TiNi4As2 (P42/mnm)
functional: PBEsol
volume: 12.5 Å³ per atom

AlAsO4 (I-4), +1.6% biaxial strain in the (001) plane, other dimensions held
functional: PBE
energy relative to the unstrained cell: 1.258 meV/atom
mean in-plane stress, positive in tension: 0.745 GPa

ordered CdS0.25Se0.25Te0.5 (Pm)
functional: LDA
density of states within about 0.2 eV of the Fermi level: 0.289 states/eV per atom

FeCoNb2O8 (Cm)
functional: PBE+U
lattice constant a: 9.087 Å
lattice constant b: 6.690 Å
lattice constant c: 6.149 Å
β of the conventional cell: 132.5 °